Calculated properties

ordered Hf₀.₅Zr₀.₅O₂ (Cmmm), K(Zr) defect by DD-RSH-CAM => distance from the K atom to its nearest neighbour, O (charge +1) 2.30 Å, displacement of the K atom from the lattice site (charge +1) 0.54 Å, distance from the K atom to its nearest neighbour, O (charge 0) 2.31 Å, displacement of the K atom from the lattice site (charge 0) 0.43 Å, distance from the K atom to its nearest neighbour, O (charge -2) 2.34 Å, displacement of the K atom from the lattice site (charge -2) 0.21 Å
bond scission of adsorbed CH₃CHOH that gives CH₃CHO* and H* on nickel (111) by harmonic transition-state theory on optB88-vdW//rev-vdW-DF2 (remark: the same calculation in rev-vdW-DF2 missed its lab check on barriers) => log10 of the forward rate constant in s⁻¹ (200 °C) 7.6, log10 of the forward rate constant in s⁻¹ (300 °C) 8.6, log10 of the forward rate constant in s⁻¹ (400 °C) 9.3, log10 of the backward rate constant in s⁻¹ (300 °C, per site at unit coverages) 3.7
amorphous InGaO_x (In/Ga = 1/2), O atom (bonded to 1 In and 2 Ga; 3.26 Å from the defect) at interstitial H (charge -1; as a hydroxyl; nearest metals Ga at 2.5 Å, Ga at 2.6 Å, In at 2.9 Å, In at 3.1 Å and Ga at 3.3 Å) by r²SCAN (remark: such values missed their lab check; a learned potential made the glass; it may ionize in a larger cell; metals trap two of the electrons, and in HSE06 such forms are almost never as stable as charge +1) => quadrupole coupling C_Q of ¹⁷O 4.23 MHz, field-gradient asymmetry η 0.55
M-phase (P21/c) HfO₂ (100) film with 6 layers of metal ions and vacuum on both sides, with 1 × (3 O replaced by 2 N) on each face per 27 Å² cell by r2SCAN+rVV10 (remark: not checked against measurements; the k-mesh can miss a band edge) => ionisation energy (mean of both faces) 5.62 eV, electron affinity (mean of both faces) 2.78 eV